Computed values

Q: What does DFT-LDA give for CsScS$_2$ (space group No. 194)?
A: The electron effective mass is 0.49 mₑ.

Task: estimate the r²SCAN+D3(BJ) result for carbon dioxide (space group No. 205) (ε = +3% along [110], all other strain components zero).
Answer: electron effective mass 0.70 mₑ

Task: estimate the DFT (PBEsol) result for CsLaPbF$_6$ (space group No. 150) (ordered P3 structure with 40% unlike-atom pairs).
Answer: electron effective mass 0.79 mₑ

Task: estimate the DFT (PBEsol) result for In5AlP6 (space group Pm) (+0.75% biaxial strain in the (010) plane).
Answer: electron effective mass 0.07 mₑ

Task: estimate the DFT (r2SCAN) result for RuAsS (space group P21) (on the lattice of RuAsSe) (remark: doubtful).
Answer: electron effective mass 0.92 mₑ

Task: estimate the AM05 result for BaSi$_4$O$_9$ (space group No. 5).
Answer: electron effective mass 0.64 mₑ

Task: estimate the rVV10 result for R-niobium pentoxide (space group No. 12).
Answer: electron effective mass 0.66 mₑ
Experimentally, Nb2O5 (phase not stated) has an electron mass of 3 m_e (density-of-states).

Task: estimate the HISS result for Ag2Zn2AlGaSe6 (space group P1) (-4.5% uniaxial strain along [010], other dimensions held).
Answer: electron effective mass 0.16 mₑ

Task: estimate the DFT-LDA result for krypton (space group No. 225).
Answer: electron effective mass 0.52 mₑ
Measurements on Kr (solid, Fm-3m) find an electron mass of 0.5 m_e (from Wannier series of methyl iodide impurity, impurity absorption spectra).

Q: What does SCAN give for r-BN (space group R3m)?
A: The electron effective mass is 0.49 mₑ.

Q: What does mBJ give for Li$_7$VO$_6$ (space group No. 146) (remark: doubtful)?
A: The electron effective mass is 3.99 mₑ.

Task: estimate the MVS result for BiSbO4 (space group Cmc21).
Answer: electron effective mass 1.87 mₑ

Q: What does DFT-LDA give for Rb$_2$CuCl$_3$ (space group No. 139)?
A: The electron effective mass is 0.43 mₑ.

Task: estimate the r²SCAN+rVV10 result for CClN (space group P4/nmm).
Answer: electron effective mass 0.80 mₑ

Task: estimate the MS-PBEl result for ScCuF$_6$ (space group No. 166).
Answer: electron effective mass 0.97 mₑ

Q: What does HSE06+D3 give for AsOF (space group No. 9) ((100) plane strained biaxially by +3%, remaining dimensions unchanged)?
A: The electron effective mass is 0.86 mₑ.

Task: estimate the MVS result for PbAuF5 (space group P-1) (remark: doubtful).
Answer: electron effective mass 0.65 mₑ

Task: estimate the DFT (r2SCAN) result for Cd$_5$Mg$_3$S$_7$Te (space group No. 8).
Answer: electron effective mass 0.21 mₑ

Q: What does DFT (r2SCAN) give for TiMnO4 (space group P21/c) (+1% biaxial strain in the (001) plane)?
A: The electron effective mass is 0.62 mₑ.

Q: What does DFT (PBEsol) give for Ba4BiTe2I (space group I4/mmm) (remark: doubtful)?
A: The electron effective mass is 0.29 mₑ.

Task: estimate the DFT (r2SCAN) result for MgAl$_2$ZrO$_6$ (space group No. 164) (remark: doubtful).
Answer: electron effective mass 5.06 mₑ

Task: estimate the DFT (PBEsol) result for RbKNaSb (space group No. 164).
Answer: electron effective mass 0.11 mₑ

Q: What does rVV10 give for C16H8N2 (space group P-1) (at 2 GPa)?
A: The electron effective mass is 1.71 mₑ.

Task: estimate the r²SCAN+D3(BJ) result for niobium pentaiodide (space group No. 2) (at 4 gigapascals) (remark: doubtful).
Answer: electron effective mass 1.38 mₑ